First-principles data

compound  symmetry  method  K0 [GPa]
Fr2MgZnI6  P-3m1  DFT (PBEsol)  13
Au1 V1  P4/nmm  DFT (PBEsol)  193
ordered MnIn0.5Ga0.5  P4/mmm  HISS  61
Cs2GaScO4  P2/m  hybrid DFT (HSE06)  105